Compound; Symmetry; Method; Result
Ti₄NbBi₄; I4/m; r²SCAN; "average Bader volume of Ti 12.8 Å3; average Bader volume of Nb 20.8 Å3; average Bader volume of Bi 34.6 Å3"
NiGa2MoO6; C2/c; r²SCAN+U; "average Bader volume of Ni 8.8 Å3; average Bader volume of Ga 8.7 Å3; average Bader volume of Mo 10.5 Å3; average Bader volume of O 12.6 Å3"